DFT results

Crystal	System	Functional	Remark	Barrier height for polarization switching [meV per formula unit]	Total energy change on polarization reversal with the dopant configuration frozen [meV per formula unit]	Ps = ΔP/2 along the c axis [μC/cm²]
Gd-doped polar orthorhombic Hf0.5Zr0.5O2 (Pca2₁) with Gd on 6.25% of cation sites and charge-compensating vacancies on 1.56% of O sites	(111) film, -2% biaxial strain, Hf15Zr15Gd2O63 SQS cell, homogeneous polarization switching via Pbcm with O crossing the cation planes	DFT (LDA)	not checked against measurements	128.7	9.2	64.9